Computed values

[HSE06 ΔSCF on r2SCAN+rVV10 geometries] hydroxylated anatase TiO2(001) at a terminal OH coverage of 4.7 nm⁻², C atom (bonded to 2 H, C and S) of intact adsorbed EtSH, coverage 0.78 per nm² (remark: not checked against measurements; the real surface's full reconstruction is left out): core-level C 1s binding-energy shift (relative to C bonded to 2 H, C and S in gaseous EtSH) = -0.60 eV
[r2SCAN+rVV10] a vacancy of O at the 180° domain wall on (010) in polar orthorhombic (Pca21) ZrO2, with the tetragonal pattern reversed and the polar layers in register, which is locally Pbca, charge +2, defect at (0.25, 0.75, 0.25) of the non-polar parent's cell, 3-fold O site, one defect per 54 Å² of wall (remark: not checked against measurements; uncorrected for its images' field, which can attract the wall): binding energy to the wall (positive if they attract) = -0.004 eV, size of its energy difference between the two domains = 0.000 eV
[r2SCAN with HSE06 band edges] cubic SrTiO3, phosphorus atom occupying a strontium lattice site (P_{Sr}) (remark: the host's gap is unsure): transition level above valence band (+3/+1) = 2.48 eV, transition level below conduction band (+3/+1) = 0.85 eV
[r2SCAN+rVV10] wurtzite AlN with In on 8.33% of the cation sites, (0001) film at +2% biaxial strain, one quasi-random Al44In4N48 cell: mean Born effective charge of Al (perpendicular to c) = 2.55 e, mean Born effective charge of Al (along c) = 2.72 e, mean Born effective charge of In (perpendicular to c) = 2.63 e, mean Born effective charge of In (along c) = 2.89 e, mean Born effective charge of N (perpendicular to c) = -2.56 e, mean Born effective charge of N (along c) = -2.73 e
[optB88-vdW//rev-vdW-DF2] the reaction CO2* → CO* + O* on Ir(211) (remark: not checked against measurements): reaction energy (each species adsorbed separately) = -1.28 eV
[optB88-vdW//rev-vdW-DF2] adsorbed HI on Si-terminated NiSi2(111) (remark: the same calculation in rev-vdW-DF2 missed its lab check; some starts fell apart, so it may be short-lived): adsorption energy (negative if bound) = -0.32 eV
[HSE06 ΔSCF on r2SCAN geometries] monoclinic HfO2 [P21/c], W on Hf's site next to interstitial O, charge 0, atom: W with 8 O at 1.88 to 2.47 Å, part of the defect (remark: such values missed their lab check, which had only other elements): core-level W 4f binding-energy shift (relative to W on Hf's site at charge +2) = -0.87 eV
[DD-RSH-CAM] 2H-WSe2, gold atom occupying a tungsten lattice site (Au_{W}): zero phonon line (hole capture at charge -1) = 0.87 eV, relaxation energy (hole capture at charge -1) = 0.06 eV, emission peak if radiative (hole capture at charge -1) = 0.82 eV, emission width at 300 K (hole capture at charge -1) = 0.13 eV
[rev-vdW-DF2//r2SCAN+rVV10] bare (001) face of TiSi2 in the C54 structure (Strukturbericht notation), reaction SiMe3(NMe2) → C5H14NSi* + H* (by C-H scission; SiMe3(NMe2) = (dimethylamino)trimethylsilane), 1.57 nm² cell (remark: r2SCAN+rVV10 missed its lab check on barriers; the slab has a lower form): transition-state energy (relative to the separated reactants) = -0.24 eV
[DD-r2SCAN + one-dimensional multiphonon theory with HSE06 coupling] zinc-blende GaAs, arsenic monovacancy (V_{As}), net spin 0 μB at charge +1 and 1 μB at charge 0 (remark: one charge is never the lowest (negative U); such values missed their lab check badly, and real capture can be far faster): direct multiphonon capture cross-section at 300 K (electron capture at charge +1) = 1.3e-14 cm², direct multiphonon capture cross-section at 300 K (hole capture at charge 0) = 5.5e-20 cm²
[r2SCAN with semicore states] amorphous oxide with a metal composition of In:Ga:Zn = 3:1:1, O atom (bonded to 3 In and 1 Zn at 1.99 to 2.35 Å), defect-free, quenched sample 2 (remark: such values missed their lab check; a learned potential made the glass): quadrupole coupling C_Q of ¹⁷O = 3.49 MHz
[transition-state theory on rev-vdW-DF2//r2SCAN+rVV10 (no better than guessing on published processes)] bare Mo(110) versus amorphous Si3N4 with 4.3 NH2 and 4.3 NH per nm², initial uptake of tricarbonyl(cycloheptatriene)molybdenum after the inhibitor acetylacetone (enol) (100 Pa; a layer with a one-molecule gap in each cell wherever it stays), precursor at 10 Pa (remark: this method missed its lab check on sticking probabilities; first steps on ideal surfaces, not a film's selectivity; one patch of a glass that a learned potential made; the limits are for a further step that takes 1 s or no time; the slab has a lower form; this approach missed its lab check on selectivity; uptake on Mo(110) is rough): lower limit of log10 of the uptake rate on Mo(110) over that on Si3N4 (150 °C) = 4.1, lower limit of log10 of the uptake rate on Mo(110) over that on Si3N4 (250 °C) = 0.4, lower limit of log10 of the uptake rate on Mo(110) over that on Si3N4 (350 °C) = -2.1, upper limit of log10 of the uptake rate on Mo(110) over that on Si3N4 (150 °C) = 15.4, upper limit of log10 of the uptake rate on Mo(110) over that on Si3N4 (250 °C) = 13.2, upper limit of log10 of the uptake rate on Mo(110) over that on Si3N4 (350 °C) = 11.0